First-principles data

| Crystal | Symmetry | Case | Functional | Result |
|---|---|---|---|---|
| Zr5Pb3Te | P63/mcm | neutral Pb vacancy, 36-atom cell | r²SCAN | density of states within about 0.4 eV of the Fermi energy 0.582 states/eV per atom |
| Ga1 N4 Sc3 | Pmmm | substitutional Si impurity at the N site (Si_N) (site 4 of 5), 3.12% Si substitution | HSE | calculated largest Eg near the Fermi energy 0.834 eV; calculated energy of the lowest unoccupied state relative to the highest occupied state 0.834 eV; total magnetic moment per cell 1 μ_B; highest spin magnetic moment among all atomic sites 0.265 μ_B |
| Cr1 Ni2 | I4/mmm | neutral vacant Ni site (Va_Ni), 27-atom host supercell | r2SCAN+rVV10 | density of states within about 0.4 eV of the Fermi energy 1.102 states/eV per atom |
| Fe4 Ge2 Hf1 | P42/mnm | - | GGA-PBEsol | S-wave velocity of the polycrystalline material 2.947 km s⁻¹; Debye characteristic temperature from elastic data 419.4 K |
| B2 FeAl | - | substitutional Pt impurity at the Fe site (Pt_Fe), 25% Pt substitution | GGA-PBEsol | density of states within about 0.4 eV of the Fermi energy 0.856 states/eV per atom; spin polarization near EF -39.13 %; total magnetic moment per cell 1.077 μ_B; highest spin magnetic moment among all atomic sites 0.401 μ_B |
| PbCdSnTe3 | Imm2 | (100) surface, 6.6 Å film | HSEsol+SOC | calculated E_gap 0.00 eV |
| HfTiGe4 | C2/m | - | LDA | density of states within about 0.2 eV of the Fermi energy 0.562 states/eV per atom |
| S1 Se2 Te2 Zn5 | Cm | - | r²SCAN | average electron effective mass 0.13 m_0 |